First-principles data

6L-WS2 in the AbA–BcB–CaC–AbA–BcB–CaC stacking configuration, stacking listed bottom to top, anions in uppercase
functional: r²SCAN+rVV10
interlayer gap d between layers 1 and 2 from the bottom, measured between facing atomic planes: 3.130 Å
interlayer gap d between layers 2 and 3 from the bottom, measured between facing atomic planes: 3.119 Å
interlayer gap d between layers 3 and 4 from the bottom, measured between facing atomic planes: 3.118 Å
interlayer gap d between layers 4 and 5 from the bottom, measured between facing atomic planes: 3.120 Å
interlayer gap d between layers 5 and 6 from the bottom, measured between facing atomic planes: 3.131 Å

5-layer stack of WSe2 in AbA CaC AbA BaB AbA stacking, stacking listed bottom to top, anions in uppercase
functional: rev-vdW-DF2
remark: not checked against measurements
interlayer gap d between layers 1 and 2 from the bottom, measured between facing atomic planes: 3.186 Å
interlayer gap d between layers 2 and 3 from the bottom, measured between facing atomic planes: 3.186 Å
interlayer gap d between layers 3 and 4 from the bottom, measured between facing atomic planes: 3.178 Å
interlayer gap d between layers 4 and 5 from the bottom, measured between facing atomic planes: 3.177 Å